DFT results

Q: What does r2SCAN+rVV10 give for an unsupported 5-cation-layer HfO2 (101) slab cleaved from the tetragonal P42/nmc phase (3 adsorbed HCl per face per 45 Å² surface unit cell, indices based on a 3.6 × 3.6 × 5.2 Å unit cell) (remark: not checked against measurements; it may have no barrier to the lower form; some molecules are loosely bound and turn easily; sensitive to the arrangement of H; only metastable)?
A: The magnitude of the vacuum potential step across the slab is 0.00 eV and the ionisation potential shift relative to the clean slab (measured from the bulk valence band maximum, averaged over the two faces) is 0.84 eV.

Task: estimate the PBEsol ΔSCF on r2SCAN+rVV10 geometries result for a C atom (in C8H26N4Zr; bonded to 3 H and N; one of 8 alike) of reacted Zr(NMe2)4 (turned into C8H26N4Zr (with H2 from the slab, on O)) on α-cristobalite SiO2(101) with 4.9 single silanols per nm² (coverage 0.61 per nm²) (remark: not checked against measurements; other products may be lower).
Answer: C 1s core-level shift relative to C bonded to 3 H and N in gas-phase Zr(NMe2)4 0.37 eV

Q: What does PBE0-D3(BJ)/SMD//B3LYP-D4 give for the aqueous cleavage of the Ti-N bond of Ti(OH)3-NHTi(OH)3 (a cluster model of the oxidised surface of a nitride of Ti) by water (helped by NH3) (1 M etchant, +3 explicit H2O, hydrolytic cleavage) (remark: this method missed its lab check; the metal has fewer neighbors than in many solids, so may react far more easily than its film; the metal may hold too few waters; ωB97M-V's barriers on metals are below measured ones; forms with a further bridge, which can be much lower, were left out)?
A: The ΔG‡ at 25 °C (maximum rise in G from the reactants or any prior minimum) is 28.6 kJ/mol and the base-10 logarithm of the per-bond Eyring rate in s⁻¹ at 25 °C and an etchant concentration of 1 mol L⁻¹ is 7.8.

Q: What does transition-state theory on r2SCAN+rVV10 (no better than guessing on published processes) give for the initial uptake of tricarbonyl(trimethylenemethane)ruthenium after the inhibitor (dimethylamino)trimethylsilane (100 Pa; a full layer wherever it stays) on amorphous WO3 with 4.1 OH per nm² (a model of tungsten's native oxide) versus amorphous SiO2 with 4.1 OH per nm² (precursor at 10 Pa) (remark: this method missed its lab check on sticking probabilities; first steps on ideal surfaces, not a film's selectivity; one patch of a glass that a learned potential made; the limits are for a further step that takes 1 s or no time; the reference surface relaxed to a lower form; the slab has a lower form; this approach missed its lab check on selectivity; uptake on SiO2 is rough; uptake on oxidised W is rough)?
A: The lower bound on log10 of the oxidized W:SiO2 uptake-rate ratio at 150 °C is -11.2, the lower bound on log10 of the oxidized W:SiO2 uptake-rate ratio at 250 °C is -11.4, the log10(r_ox-W/r_SiO2) upper bound (150 °C) is 4.1 and the log10(r_ox-W/r_SiO2) upper bound (250 °C) is 5.5.

Task: estimate the CCSD(T)//PBE0-D3(BJ) result for the gas-phase reaction Zr(MeCp)(OH)3 → Zr(MeCp)(OH)2 + OH (remark: not checked against measurements).
Answer: bond strength as the dissociation enthalpy at T = 298 K 490.3 kJ/mol

Task: estimate the PBEsol + defect scattering theory result for Ru_Al in Al3Ni2 (P-3m1) (Al site, Wyckoff position 2d) (remark: not checked against measurements).
Answer: direction-averaged residual resistivity per atomic percent in the dilute limit 54.1 μΩ cm per at.%

Task: estimate the r2SCAN+rVV10//rev-vdW-DF2 result for the MoSi2(10-11) surface reaction CH3N* → CH2N* + H* (hexagonal crystal structure, Si-terminated slab) (remark: the same calculation in rev-vdW-DF2 missed its lab check).
Answer: activation energy from the adsorbed reactant 0.84 eV

Q: What does r2SCAN+rVV10 give for adsorbed H2O on clean AlN(10-10) (coverage 1.08 per nm², reacted: split into OH (on Al) and H (on N), 1 O-H bond opened)?
A: The ΔE_c,nl on adsorption (nonlocal dispersion term) is -0.10 eV.